{"formula": "tetragonal MoGeBi", "sg": "P4/nmm", "xc": "r²SCAN+rVV10", "average volume per atom [A^3/atom]": 20.8}